Simulation summary

Within LDA, a neutral vacant aluminum site (site 2 of 5) in tetragonal Al$_{7}$CuY$_{2}$ (P4mm, tetragonal) (30-atom supercell) is found to have a near-Fermi-level density of states (DOS, window half-width ≈ 0.4 eV) of 0.340 states/eV per atom.
A neutral zirconium-on-titanium antisite defect (site 2 of 3) in tetragonal Fe$_{4}$Ti$_{3}$Zr (P4/mmm, tetragonal) (32-atom supercell) was studied in HSE06 (remark: doubtful), where its near-Fermi-level density of states (DOS, window half-width ≈ 0.4 eV) equals 0.165 states/eV per atom.
Within HISS, Ga substituting for In in Pt7In (Fm-3m) (1 in 8) is found to have a near-Fermi-level density of states (DOS, window half-width ≈ 0.4 eV) of 0.853 states/eV per atom.
Niobium on the aluminum site (6-fold site) in trigonal Al$_{3}$Pt$_{2}$ (P-3m1, trigonal) (1 of 18 replaced) was studied in r²SCAN+D3(BJ), where its near-Fermi-level density of states (DOS, window half-width ≈ 0.4 eV) equals 0.237 states/eV per atom.
Within PBEsol+D3(BJ), In3Au2SbP4 (Cm) is found to have a near-Fermi-level density of states (DOS, window half-width ≈ 0.4 eV) of 0.469 states/eV per atom.
Within mBEEF, gold on the silver site (4-fold site) in tetragonal BiAg$_{2}$BaP (P4/nmm, tetragonal) (1 of 16 replaced) is found to have a near-Fermi-level density of states (DOS, window half-width ≈ 0.4 eV) of 0.243 states/eV per atom.
Within r²SCAN+rVV10, a neutral Ag-on-Sb antisite in Ag4BiSb (F-43m) (48-atom cell) is found to have a near-Fermi-level density of states (DOS, window half-width ≈ 0.4 eV) of 0.381 states/eV per atom.
Within rVV10, lutetium on the titanium site in 1T-titanium disulfide (1 of 9 replaced) is found to have a near-Fermi-level density of states (DOS, window half-width ≈ 0.4 eV) of 0.205 states/eV per atom.
Hafnium on the iron site (next to 4 Fe and 4 Si) in D03 triiron silicide (1 of 24 replaced) was studied in r²SCAN-L, where its near-Fermi-level density of states (DOS, window half-width ≈ 0.4 eV) equals 0.787 states/eV per atom, its spin polarization around the Fermi energy equals -26.86 %, its net spin magnetisation per cell equals 44.81 μB and its largest atomic spin magnetic moment equals 2.535 μB.
Pt3Ni4Al7 (P4/mmm) was studied in r²SCAN+rVV10, where its near-Fermi-level density of states (DOS, window half-width ≈ 0.4 eV) equals 0.396 states/eV per atom.
Within r²SCAN, copper on the silver site in orthorhombic SnMnAgSe$_{4}$ (Imma, orthorhombic) (1 of 4 replaced) is found to have a near-Fermi-level density of states (DOS, window half-width ≈ 0.4 eV) of 0.302 states/eV per atom, a spin polarization around the Fermi energy of 69.75 %, a net spin magnetisation per cell of 15.85 μB and a largest atomic spin magnetic moment of 4.116 μB.
Sr3Ni4Ge4 (I-43m) was studied in BEEF-vdW, where its near-Fermi-level density of states (DOS, window half-width ≈ 0.4 eV) equals 0.622 states/eV per atom.